{"compound": "CuCl3", "space_group": "C2/m", "method": "HISS", "largest atomic spin magnetic moment [Bohr magnetons]": 0.827}
{"compound": "Ba₂CrNbS₄O₂", "space_group": "I4/mmm, no. 139", "method": "HSE", "remark": "not the ground state", "largest atomic spin magnetic moment [Bohr magnetons]": 2.655}